| Compound | Symmetry | Theory | Result |
|---|---|---|---|
| WHfTiVO8 | P2 | DFT (PBEsol) | mean separation ⟨d⟩ between titanium and its 6 closest neighbors 1.978 Å; mean separation ⟨d⟩ between hafnium and its 6 closest neighbors 2.062 Å |
| monoclinic Hf2Zr2TiAlN6 | C2, monoclinic | DFT (PBEsol) | mean separation ⟨d⟩ between titanium and its 6 closest neighbors 2.222 Å; mean separation ⟨d⟩ between aluminum and its 6 closest neighbors 2.095 Å |
| monoclinic NbWHfTiO8 | Pm, monoclinic | r2SCAN meta-GGA | mean separation ⟨d⟩ between titanium and its 6 closest neighbors 1.986 Å; mean separation ⟨d⟩ between hafnium and its 6 closest neighbors 2.064 Å |
| monoclinic titanic chloride | P2/c, monoclinic | PBE+D3(BJ) | mean separation ⟨d⟩ between titanium and its 6 closest neighbors 2.373 Å |
| BaSrHfTiO6 | Pmmm | DFT (PBE) | mean separation ⟨d⟩ between titanium and its 6 closest neighbors 2.003 Å |
| orthorhombic Ti3SnO8 | C222, orthorhombic | DFT (PBE) | mean separation ⟨d⟩ between titanium and its 6 closest neighbors 1.978 Å |
| Y4HfTi2SnO14 | C2/m | r2SCAN meta-GGA | mean separation ⟨d⟩ between titanium and its 6 closest neighbors 1.963 Å; mean separation ⟨d⟩ between hafnium and its 6 closest neighbors 2.058 Å |
| orthorhombic TiSn3O8 | C222, orthorhombic | DFT (PBE) | mean separation ⟨d⟩ between titanium and its 6 closest neighbors 1.992 Å |
| HfTi3O8 | C2/m | DFT (PBEsol) | mean separation ⟨d⟩ between titanium and its 6 closest neighbors 1.964 Å |
| monoclinic ZrTi3N4 | C2/m, monoclinic | DFT (PBEsol) | mean separation ⟨d⟩ between titanium and its 6 closest neighbors 2.134 Å |
| monoclinic HfTi2SiO8 | Pm, monoclinic | DFT (PBEsol) | mean separation ⟨d⟩ between titanium and its 6 closest neighbors 1.958 Å |
| Zr2TiC3 | Immm | DFT (PBE) | mean separation ⟨d⟩ between titanium and its 6 closest neighbors 2.266 Å |
| monoclinic hafnium titanate | P2/c, monoclinic | DFT (PBE) | mean separation ⟨d⟩ between titanium and its 6 closest neighbors 1.986 Å |